DFT results

| Crystal | Space group | expt. | Method | Result |
|---|---|---|---|---|
| Mg3NiO4 | Pm-3m | - | HSE06+D3 | V/N 8.9 Å³/atom |
| BaCuTeF | P4/nmm, tetragonal | band gap 2.3 eV (298 K, bulk sample) | HSE06 | calculated minimum direct band gap 2.01 eV; crystallographic density Dx 6.20 g/cm^3; energy relative to the most stable decomposition products -25 meV per atom |